DFT (PBE) predicts that the (11-20) surface of hafnium niobium carbide HfNbC2 in P-6m2 (8.0 Å thick film) has a density of states N(E) averaged over approximately E_F ± 0.2 eV of 0.525 states/eV per atom.
DFT (PBEsol) gives a slab model of the (0001) surface of Pb (film thickness ~15 Å) a density of states N(E) averaged over approximately E_F ± 0.2 eV of 0.686 states/eV per atom.
DFT (PBE) gives the (010) surface of titanium tantalum silicide TiTaSi4 in Amm2 (5.3 Å thick film) a density of states N(E) averaged over approximately E_F ± 0.2 eV of 0.635 states/eV per atom.
r2SCAN+rVV10 predicts that a pyrite CuS2(001) slab (8.6 Å thick film) has a density of states N(E) averaged over approximately E_F ± 0.2 eV of 0.557 states/eV per atom.
DFT (PBE) gives the (010) surface of Pt2GeSi in Pmc21 (11.9 Å film) a density of states N(E) averaged over approximately E_F ± 0.2 eV of 0.418 states/eV per atom.
DFT (PBEsol) predicts that the (010) surface of AuCu3Sn4 intermetallic in C2/m (4.2 Å thick film) (remark: doubtful) has a density of states N(E) averaged over approximately E_F ± 0.2 eV of 0.373 states/eV per atom.
DFT (PBEsol) gives the (10-10) surface of ZrTi2N3 in P-3m1 (10.6 Å film) a density of states N(E) averaged over approximately E_F ± 0.2 eV of 0.486 states/eV per atom.
DFT (PBEsol) predicts that the (110) surface of ZrTaC2 in P4/mmm (9.2 Å film) has a density of states N(E) averaged over approximately E_F ± 0.2 eV of 0.231 states/eV per atom.
DFT (PBEsol) predicts that RhWO2S2 in Cmmm has a density of states N(E) averaged over approximately E_F ± 0.2 eV of 0.521 states/eV per atom.
DFT (PBEsol) gives the lithium cobalt arsenide LiCoAs in P4/nmm a density of states N(E) averaged over approximately E_F ± 0.2 eV of 0.718 states/eV per atom.
DFT (PBE) predicts that the (100) surface of WTa intermetallic in Cmmm (12.8 Å thick film) has a density of states N(E) averaged over approximately E_F ± 0.2 eV of 0.983 states/eV per atom.
DFT-LDA gives the (100) surface of hafnium platinum germanide HfPtGe2 in Pmn21 (7.7 Å thick film) a density of states N(E) averaged over approximately E_F ± 0.2 eV of 0.679 states/eV per atom.